DFT results

Compound  Case  Theory  Remark  Result
boron diffusion along the Σ11 (113)[1$\bar{1}$0] symmetric tilt grain boundary in face-centered cubic copper  -  GGA-PBEsol  the same calculation in r2SCAN missed its lab check  energy of substitutional B relative to the lowest-energy B configuration there 0.98 eV; interstitial boron energy relative to the most stable boron state there 0.00 eV
MgO(100) surface without adsorbates  reaction Si2Cl6 → SiCl3* + SiCl3* (dissociative adsorption; SiCl3 = trichlorosilyl), A = 1.41 nm² per surface cell  rev-vdW-DF2//r²SCAN+rVV10  not checked against measurements; that state lies past the path's highest saddle  pre-reaction adsorption energy, negative when bound -1.49 eV